DFT results

- monoclinic ordered CsRb$_2$Au$_3$Sb$_{1.5}$As$_{0.5}$ [No. 6]: PET-MAD-S 1.6 (machine-learned potential) v$_t$ (polycrystal) 1.079 km/s, θ$_D$^el 111.6 K
- tetragonal Au$_4$Al$_3$ [No. 139], neutral interstitial H (H$_{\mathrm{i}}$), 35-atom supercell: r2SCAN+SOC average DOS within approximately ±0.4 eV of the Fermi level 0.177 states/eV per atom
- rhombohedral ordered Ga$_{0.4}$Al$_{0.6}$As$_{0.4}$Sb$_{0.6}$ [No. 160], (11$\bar{2}$0) surface, film 4.2 angstroms in thickness: HSE calculated band gap 2.11 eV
- tetragonal V$_4$N$_3$ [No. 139]: HSE (remark: doubtful: it includes the strain energy of another functional's geometry) formation energy from the elements -1.08 eV/atom
- Cs2AgNbS4 [Fddd], (010) surface, 10.6 Å film: GGA-PBEsol γ$_{surf}$ 0.22 J m-2
- trigonal HfNbTe$_4$ [No. 164], Ta dopant on a Nb site (Ta$_{\mathrm{Nb}}$), sublattice concentration 1/4: rVV10 substitution energy 0.34 eV
- triclinic Sn$_2$SiGe$_3$ [No. 1]: HSE calculated largest spacing between adjacent energy levels near the Fermi level 0.215 eV, calculated E$_{LUMO}$ − E$_{HOMO}$ 0.215 eV
- monoclinic MnFeCo$_3$NiPd$_2$ [No. 12]: GGA-PBEsol mean nearest-neighbour (NN) distance of nickel for a coordination number of 12 2.564 angstrom, mean nearest-neighbour (NN) distance of palladium for a coordination number of 12 2.564 angstrom
- trigonal V$_2$W$_4$CN$_5$ [No. 156], S dopant on a N site (S$_{\mathrm{N}}$) (site 5 of 5), 20% S substitution: r2SCAN+SOC average DOS within approximately ±0.4 eV of the Fermi level 0.343 states/eV per atom
- rhombohedral IrRh$_2$Pt [No. 166], (11$\bar{2}$0) surface, film 4.1 angstroms in thickness: GGA-PBEsol γ$_{surf}$ 2.88 J m-2
- rhombohedral KPtF$_6$ [No. 166], (11$\bar{2}$0) surface, film 7.6 angstroms in thickness: SOGGA work function φ 8.08 eV
- monoclinic H$_2$FePO$_5$ [No. 15]: PBEsol+U (remark: not the ground state) calculated largest spacing between adjacent energy levels near the Fermi level 1.810 eV, calculated E$_{LUMO}$ − E$_{HOMO}$ 1.810 eV